According to r²SCAN+U, GaMoF6 (#148) (remark: the magnetic order is undecided) has a net magnetic moment of 0.38 μB per atom.

At the DFT (HSE06) level, Mg3NiO4 (Pm-3m) shows a band gap of the HSE06 run from which G0W0 starts of 5.08 eV.

At the r²SCAN+rVV10 level, a Zn3Te2S(101) slab (#9) shows a surface energy of 0.48 J/m².

At the HSE06 fit to orders, Monte Carlo level, vanadium monoxide (#59) (transition: Néel) (remark: from a model that lacks a coupling along its rows) shows a Néel temperature by the fit to orders in HSE06 of 783 K.

At the r²SCAN level, Tm3Mn3Ga2Si (#189) shows a bulk modulus of 81 GPa.

At the r²SCAN level, TaNb2B6 (#191) shows a shear modulus of 213 GPa and a Young's modulus of 518 GPa.

At the r²SCAN level, Ca3Pd7C2 (R-3m) shows a density of 7.47 g/cm³, an energy above competing phases of 251 meV/atom, a cohesive energy of 4.48 eV/atom and a states at Fermi level of 0.23 per eV per atom.

According to r²SCAN+U, orthorhombic lithium manganese(III) oxide has a bulk modulus of 116 GPa.